First-principles data

rev-vdW-DF2 run on the transition state for diffusion of S into the Nb(110) surface, 1.6 S atoms/nm², between its most stable site up to 2.15 Å deep and that 2.15 to 4.3 Å deep finished: height of S relative to the top atomic plane of the clean surface = -1.63 Å, nearest S–Nb separation = 2.24 Å, Bader charge on S = -1.29 e